trigonal Li₁₄P₂O₃N₆ (space group P3̄, #147) by the Bethe-Salpeter equation (on r²SCAN's bands) -> total oscillator strength density of the lowest-lying bright exciton 2.61 per nm³, exciton singlet–triplet splitting 76.7 meV, oscillator strength f of the lowest-energy bright exciton, maximized over light polarization 3.9 per nm³, Bethe-Salpeter binding energy Eb of the first singlet exciton 0.890 eV, energy separation from S1 to the first bright excitonic state 167 meV, splitting between the lowest singlet and the first non-dark singlet 167 meV
trigonal CdB₂₁N₂₁ (space group P3, #143) by the Bethe-Salpeter equation (on r²SCAN's bands) -> total oscillator strength density of the lowest-lying bright exciton 2.09 per nm³, exciton singlet–triplet splitting 1697.5 meV, oscillator strength f of the lowest-energy bright exciton, maximized over light polarization 3.1 per nm³, Bethe-Salpeter binding energy Eb of the first singlet exciton 1.169 eV, energy separation from S1 to the first bright excitonic state 0.000 meV, splitting between the lowest singlet and the first non-dark singlet 0.000 meV
tetragonal NbOCl₃ (niobium oxytrichloride) (space group P4̄2₁m, #113) by the Bethe-Salpeter equation (on r²SCAN's bands) -> total oscillator strength density of the lowest-lying bright exciton 0.50 per nm³, exciton singlet–triplet splitting 376.4 meV, oscillator strength f of the lowest-energy bright exciton, maximized over light polarization 0.8 per nm³, Bethe-Salpeter binding energy Eb of the first singlet exciton 1.765 eV, offset of the lowest optically bright exciton above S1 413 meV
Cs2PtH6 (space group Fm-3m) by the Bethe-Salpeter equation (on r²SCAN's bands) -> total oscillator strength density of the lowest-lying bright exciton 4.73 per nm³, exciton singlet–triplet splitting 688.5 meV, Bethe-Salpeter binding energy Eb of the first singlet exciton 1.289 eV, energy separation from S1 to the first bright excitonic state 407 meV
monoclinic K₃VO₃S (space group P2₁/m, #11) by the Bethe-Salpeter equation (on r²SCAN's bands) -> total oscillator strength density of the lowest-lying bright exciton 0.71 per nm³, exciton singlet–triplet splitting 314.2 meV, oscillator strength f of the lowest-energy bright exciton, maximized over light polarization 2.1 per nm³, Bethe-Salpeter binding energy Eb of the first singlet exciton 2.295 eV, energy separation from S1 to the first bright excitonic state 403 meV
cubic K₂NaLuCl₆ (space group Fm3̄m, #225) by the Bethe-Salpeter equation (on r²SCAN's bands) -> total oscillator strength density of the lowest-lying bright exciton 0.40 per nm³, exciton singlet–triplet splitting 373.1 meV, oscillator strength f of the lowest-energy bright exciton, maximized over light polarization 0.4 per nm³, Bethe-Salpeter binding energy Eb of the first singlet exciton 2.154 eV, energy separation from S1 to the first bright excitonic state 167 meV, splitting between the lowest singlet and the first non-dark singlet 167 meV
tetragonal CeCd(PO₄)₂ (space group I4̄m2, #119) by the Bethe-Salpeter equation (on r²SCAN's bands) -> total oscillator strength density of the lowest-lying bright exciton 0.13 per nm³, exciton singlet–triplet splitting 98.5 meV, oscillator strength f of the lowest-energy bright exciton, maximized over light polarization 0.4 per nm³, Bethe-Salpeter binding energy Eb of the first singlet exciton 1.092 eV, energy separation from S1 to the first bright excitonic state 0.000 meV
monoclinic K₂(NH₃)H₂ (space group Cm, #8) by the Bethe-Salpeter equation (on r²SCAN's bands) -> total oscillator strength density of the lowest-lying bright exciton 2.08 per nm³, exciton singlet–triplet splitting 665.8 meV, oscillator strength f of the lowest-energy bright exciton, maximized over light polarization 6.2 per nm³, Bethe-Salpeter binding energy Eb of the first singlet exciton 1.422 eV, energy separation from S1 to the first bright excitonic state 0.000 meV, splitting between the lowest singlet and the first non-dark singlet 0.000 meV
trigonal Pd₃P₂S₈ (palladium thiophosphate) (space group P3̄m1, #164) by the Bethe-Salpeter equation (on r²SCAN's bands) -> total oscillator strength density of the lowest-lying bright exciton 0.27 per nm³, exciton singlet–triplet splitting 249.4 meV, oscillator strength f of the lowest-energy bright exciton, maximized over light polarization 0.8 per nm³, Bethe-Salpeter binding energy Eb of the first singlet exciton 0.385 eV, energy separation from S1 to the first bright excitonic state 172 meV
tetragonal Zn(BH₄)₂ (space group I4₁22, #98) by the Bethe-Salpeter equation (on r²SCAN's bands) -> total oscillator strength density of the lowest-lying bright exciton 3.30 per nm³, exciton singlet–triplet splitting 399.5 meV, oscillator strength f of the lowest-energy bright exciton, maximized over light polarization 9.9 per nm³, Bethe-Salpeter binding energy Eb of the first singlet exciton 1.624 eV, energy separation from S1 to the first bright excitonic state 0.000 meV, splitting between the lowest singlet and the first non-dark singlet 0.000 meV
monoclinic AsSCl (space group P2₁/c, #14) by the Bethe-Salpeter equation (on r²SCAN's bands) -> total oscillator strength density of the lowest-lying bright exciton 0.28 per nm³, exciton singlet–triplet splitting 179.2 meV, oscillator strength f of the lowest-energy bright exciton, maximized over light polarization 0.9 per nm³, Bethe-Salpeter binding energy Eb of the first singlet exciton 0.374 eV, energy separation from S1 to the first bright excitonic state 0.000 meV
tetragonal WOCl₄ (tungsten oxytetrachloride) (space group I4, #79) by the Bethe-Salpeter equation (on r²SCAN's bands) -> total oscillator strength density of the lowest-lying bright exciton 1.99 per nm³, exciton singlet–triplet splitting 844.1 meV, oscillator strength f of the lowest-energy bright exciton, maximized over light polarization 3.0 per nm³, Bethe-Salpeter binding energy Eb of the first singlet exciton 1.319 eV, energy separation from S1 to the first bright excitonic state 195 meV
hexagonal yttrium oxysulfide by the Bethe-Salpeter equation (on r²SCAN's bands) -> total oscillator strength density of the lowest-lying bright exciton 0.19 per nm³, oscillator strength f of the lowest-energy bright exciton, maximized over light polarization 0.3 per nm³, Bethe-Salpeter binding energy Eb of the first singlet exciton 0.326 eV, offset of the lowest optically bright exciton above S1 0.000 meV
K2Cd3Br8 (space group R-3m) by the Bethe-Salpeter equation (on r²SCAN's bands) -> total oscillator strength density of the lowest-lying bright exciton 2.05 per nm³, exciton singlet–triplet splitting 164.3 meV, oscillator strength f of the lowest-energy bright exciton, maximized over light polarization 3.1 per nm³, Bethe-Salpeter binding energy Eb of the first singlet exciton 0.726 eV, energy separation from S1 to the first bright excitonic state 231 meV, splitting between the lowest singlet and the first non-dark singlet 231 meV
orthorhombic BiO(NO₃) (bismuthyl nitrate) (space group Aem2, #39) by the Bethe-Salpeter equation (on r²SCAN's bands) -> total oscillator strength density of the lowest-lying bright exciton 0.14 per nm³, exciton singlet–triplet splitting 474.9 meV, oscillator strength f of the lowest-energy bright exciton, maximized over light polarization 0.4 per nm³, Bethe-Salpeter binding energy Eb of the first singlet exciton 2.356 eV, energy separation from S1 to the first bright excitonic state 1235 meV
monoclinic Cs₃AlGe₂O₇ (space group C2/c, #15) by the Bethe-Salpeter equation (on r²SCAN's bands) -> total oscillator strength density of the lowest-lying bright exciton 0.35 per nm³, exciton singlet–triplet splitting 251.5 meV, oscillator strength f of the lowest-energy bright exciton, maximized over light polarization 1.0 per nm³, Bethe-Salpeter binding energy Eb of the first singlet exciton 0.960 eV, energy separation from S1 to the first bright excitonic state 36 meV, splitting between the lowest singlet and the first non-dark singlet 36 meV